## the aqueous cleavage of the Si-Si bond of SiH(OH)2-SiH3 (a cluster model of silicon) by F⁻ with NH4⁺, 3 further explicit waters, etchant at 1 mol/L, its parts already together, associative path
DLPNO-CCSD(T)/CBS//B3LYP-D4 plus ωB97M-V/SMD solvation results
remark: this method missed its lab check; the change with temperature is unreliable
lg(k/s⁻¹) per bond from Eyring theory at 80 °C and c(preassociated etchant) = 1 mol/L: 3.4